First-principles data

| crystal | space group | system | functional | remark | integrated spin magnetization in the atom's Voronoi volume [electrons] | d contribution to the site's PAW-sphere spin magnetisation [electrons] |
|---|---|---|---|---|---|---|
| o-HfO2 | Pca2_1, no. 29 | titanium substituting for hafnium, charge +1, spin 1/2, about C1 symmetry, nucleus: Hf with 7 O at 2.03 to 2.26 Å, 2.26 Å from the atom with the most spin | HSE06 | a lower, rearranged state exists; the electron may be partly the host's own | -0.004 | -0.005 |